Calculated properties

formula	space group	case	theory	result
orthorhombic AgCoTa	Cmcm	-1.6% uniaxial strain along [010]	DFT (r2SCAN)	cell volume per atom 15 A^3/atom
tetragonal CoIr3	I4/mmm	on the lattice of CoPt3	DFT-LDA	DOS near E_F (about ±0.2 eV) 1.275 states/eV per atom; average Fermi velocity 4.045 10⁵ m/s; spin polarization ratio near the Fermi energy 1.10 %; maximum atom-resolved spin moment 1.075 μ_B; E_MCA (positive: easy axis, negative: easy plane) -0.556 meV atom⁻¹; K_MCA (> 0 for an easy axis) -6.480 MJ/m³
tetragonal FLiPbTe	P4/nmm	-	SevenNet-l3i5 (machine-learned potential)	E_f -1.3 eV per atom
Sc2SbS	R-3m	-	DFT (r2SCAN)	second-order elastic constant C13 61.12 GPa; second-order elastic constant C33 144.4 GPa; second-order elastic constant C44 70.25 GPa; ν_H 0.238; speed of sound (longitudinal, polycrystalline) 5.698 km s⁻¹; polycrystalline transverse sound velocity 3.343 km s⁻¹
trigonal CaSn2Te3	P-3m1	-1% biaxial strain in the (0001) plane	DFT (PBEsol)	calculated band gap 0.5 eV
monoclinic GePdPtSi	Pm	-	WC	DOS near E_F (about ±0.2 eV) 0.262 states/eV per atom
rhombohedral AsCs3CuRb2Sb	R3m	-	hybrid DFT (HSE06)	average electron effective mass 0.20 mₑ
trigonal MoSeTe3Zr	P3m1	-	hybrid DFT (HSE06)	calculated band gap 0.0 eV
monoclinic CoMoSe4	P2/c	-	DFT (PBEsol)	θ_D from the mean sound velocity 379.6 K
monoclinic AlBi2GaN5Sc	Cm	-	PET-OMat-S (machine-learned potential)	cell volume per atom 15 A^3/atom
cubic CsN2V	Fd-3m	+0.5% uniaxial strain along [110]	hybrid DFT (HSE06)	calculated E_g^dir 1.264 eV; strain energy 0.187 meV atom⁻¹; uniaxial normal stress (compression negative) 0.725 GPa
cubic NNiV3	Pm-3m	-	PBEsol+DMFT	maximum PM-phase persistent d-shell moment 0.339 μ_B; largest instantaneous d-shell moment m_inst 1.884 μ_B; ratio of the quasiparticle effective mass to the band mass 1.557